DFT results

When the reaction O-H* + Ru(tmm)(CO)3 → O-Ru(CO)3(tmm·H)* (Ru(tmm)(CO)3 = tricarbonyl(trimethylenemethane)ruthenium) at a full inhibitor layer of trimethoxy(propyl)silane (bound by Si(nPr)(OMe)3 + H* → SiC5H13O2* + CH4O; 2.5 per nm²) on amorphous HfO₂ with 6.7 OH/nm² (1.19 nm² cell, gas at 10 Pa) is calculated with transition-state theory on r²SCAN+rVV10 (remark: not checked against measurements; from a constrained structure, not a true saddle; one patch of a glass that a learned potential made; the final products' energy is unknown; with estimated vibrations), the log10(r_net / s⁻¹) per site at 150 °C, competing reactions neglected is -40.3, the log10(r_net / s⁻¹) per site at 250 °C, competing reactions neglected is -32.9 and the log10(r_net / s⁻¹) per site at 350 °C, competing reactions neglected is -27.9. We ran transition-state theory on HSE06-D3(BJ)//r²SCAN+rVV10 on the reaction [C6H4N3]* + Mo(CO)6 → [C6H4N3]Mo(CO)5* + CO at a full inhibitor layer of benzotriazole (bound by benzotriazole + OH* → C6H4N3* + H2O; 2.1 per nm²), less one molecule per cell, on amorphous SiO₂ with 4.1 OH/nm² (1.45 nm² cell, gas at 10 Pa) (remark: not checked against measurements; from a constrained structure, not a true saddle; one patch of a glass that a learned potential made; the reference layer relaxed to a lower form; the slab has a lower form; with estimated vibrations) and found that its log10(r_net / s⁻¹) per site at 150 °C, competing reactions neglected is -10.6, its log10(r_net / s⁻¹) per site at 250 °C, competing reactions neglected is -8.5 and its log10(r_net / s⁻¹) per site at 350 °C, competing reactions neglected is -7.1. We ran transition-state theory on r²SCAN+rVV10 on the reaction Hf(NMe2)4 → Hf(NMe2)3* + NMe2* (Hf(NMe2)4 = tetrakis(dimethylamido)hafnium) at a full inhibitor layer of benzenethiol (bound by PhSH → C6H5* + S* + ½ H2; 1.9 per nm²) on bare ruthenium(0001) (1.57 nm² cell, gas at 10 Pa) (remark: not checked against measurements; an unconfirmed saddle; the inhibitors move aside, over an unknown barrier; the product can fall back, so it assumes a further step that takes 1 s; with estimated vibrations) and found that its log10(r_net / s⁻¹) per site at 150 °C, competing reactions neglected is -22.5, its log10(r_net / s⁻¹) per site at 250 °C, competing reactions neglected is -19.9 and its log10(r_net / s⁻¹) per site at 350 °C, competing reactions neglected is -19.7. We ran transition-state theory on r²SCAN+rVV10 on the reaction N-H* + Mo(NMe2)4 → N-Mo(NMe2)3* + HNMe2 (Mo(NMe2)4 = tetrakis(dimethylamido)molybdenum) on β-Si₃N₄(0001) slab carrying 6.0 OH and 6.0 NH surface groups per nm² (1.50 nm² cell, gas at 10 Pa) (remark: this method missed its lab check on sticking probabilities; a higher saddle may lie on the way; a structure isn't fully relaxed; an unconfirmed saddle; its electronic state is in doubt; other bonds change too; the product isn't quite the equation's; the slab has a lower form; with estimated vibrations) and found that its log10(r_net / s⁻¹) per site at 150 °C, competing reactions neglected is -9.2, its log10(r_net / s⁻¹) per site at 250 °C, competing reactions neglected is -8.2, its log10(r_net / s⁻¹) per site at 350 °C, competing reactions neglected is -7.5 and its log10(r_net / s⁻¹) per site at 450 °C, competing reactions neglected is -7.0. We ran transition-state theory on optB88-vdW//r²SCAN+rVV10 on the reaction MoO2Cl* + H2 → MoHOCl(OH)* on amorphous Ta₂O₅ with 4.7 OH/nm², functionalized by O-H* + MoO₂Cl₂ → O-MoO₂Cl* + HCl (1.27 nm² cell, gas at 10 Pa) (remark: not checked against measurements; one patch of a glass that a learned potential made; the adsorbed and transition states count from slightly different forms of the surface; the precursor's own reaction is doubtful; the product can fall back, so it assumes a further step that takes 1 s; the reference surface relaxed to a lower form; the slab has a lower form; with estimated vibrations) and found that its log10(r_net / s⁻¹) per site at 150 °C, competing reactions neglected is -16.9, its log10(r_net / s⁻¹) per site at 250 °C, competing reactions neglected is -15.8, its log10(r_net / s⁻¹) per site at 350 °C, competing reactions neglected is -15.1 and its log10(r_net / s⁻¹) per site at 450 °C, competing reactions neglected is -14.7. When the reaction [C4H3N]H* + HfCp(NMe2)3 → [C4H3N]Hf(C5H5)(NMe2)2* + HNMe2 (HfCp(NMe2)3 = (cyclopentadienyl)tris(dimethylamido)hafnium) at a full inhibitor layer of pyrrole (bound by pyrrole → C4H4N* + ½ H2; 4.7 per nm²), less one molecule per cell, on bare tungsten(110) (1.48 nm² cell, gas at 10 Pa) is calculated with transition-state theory on rev-vdW-DF2//r²SCAN+rVV10 (remark: not checked against measurements; from a constrained structure, not a true saddle; with estimated vibrations), the log10(r_net / s⁻¹) per site at 150 °C, competing reactions neglected is -4.2, the log10(r_net / s⁻¹) per site at 250 °C, competing reactions neglected is -4.8 and the log10(r_net / s⁻¹) per site at 350 °C, competing reactions neglected is -5.1. We ran transition-state theory on r²SCAN+rVV10 on the reaction O-[C4H12NSi]* + Mo(NMe2)4 → O-Mo(NMe2)3* + [C4H12NSi]NMe2 (Mo(NMe2)4 = tetrakis(dimethylamido)molybdenum) at a full inhibitor layer of bis(dimethylamino)dimethylsilane (bound by SiMe2(NMe2)2 + H* → SiC4H12N* + C2H7N; 1.8 per nm²), less one molecule per cell, on amorphous Al₂O₃ with 7.2 OH/nm² (1.11 nm² cell, gas at 10 Pa) (remark: not checked against measurements; from a constrained structure, not a true saddle; its electronic state is in doubt; one patch of a glass that a learned potential made; the slab has a lower form; the true top may be higher; with estimated vibrations) and found that its log10(r_net / s⁻¹) per site at 150 °C, competing reactions neglected is -18.0, its log10(r_net / s⁻¹) per site at 250 °C, competing reactions neglected is -15.6 and its log10(r_net / s⁻¹) per site at 350 °C, competing reactions neglected is -14.0. When the reaction [C4H9S]* + Ru(dmbd)(CO)3 → [C4H9S]Ru(dmbd)(CO)2* + CO (Ru(dmbd)(CO)3 = tricarbonyl(2,3-dimethylbutadiene)ruthenium) at a full inhibitor layer of butanethiol (bound by BuSH → C4H9S* + ½ H2; 6.1 per nm²) on bare copper(111) (1.48 nm² cell, gas at 10 Pa) is calculated with transition-state theory on rev-vdW-DF2//r²SCAN+rVV10 (remark: not checked against measurements; from a constrained structure, not a true saddle; the final products' energy is unknown; with estimated vibrations), the log10(r_net / s⁻¹) per site at 150 °C, competing reactions neglected is -92.5, the log10(r_net / s⁻¹) per site at 250 °C, competing reactions neglected is -75.5 and the log10(r_net / s⁻¹) per site at 350 °C, competing reactions neglected is -63.9.